Simulation summary

Formula	System	Theory	Remark	Result
Si vacancy near the interface of SiO2 on Si(001) under 1.5% biaxial compression	2.1 Å deep on the Si side of interface 1, 4 Si bonds at the site	HISS	one site in one model; the same calculation in HSE06 missed its lab check	thermodynamic transition level ε(+1/0) relative to the Si valence band maximum 0.63 eV; thermodynamic transition level ε(0/-1) relative to the Si valence band maximum 0.88 eV
missing Si atom close to the HfO2/Si(001) heterointerface	Si side of interface 1 (upper Si(001) face adjoining HfO2), depth 4.6 Å, site with 4 Si neighbors	HISS	one site in one model; the defect moves or rebonds away from this site; not converged with the cell's size; the same calculation in HSE06 missed its lab check	thermodynamic transition level ε(0/-1) relative to the Si valence band maximum 1.18 eV